Computed values

Mg3Ir2CuIn3 (P-62m) by r2SCAN+D3(BJ)-ATM -> theoretical band gap 0.0 eV
WAlO4 (Cmmm), (010) surface, 13.3 Å film by LDA -> theoretical band gap 0.0 eV
OsRuP4(110) surface (P2/m, #10), 10.1 Å slab by HSEsol+SOC -> theoretical band gap 0.0 eV
Ta2RuCoSi2 (R-3m) by r²SCAN -> theoretical band gap 0.0 eV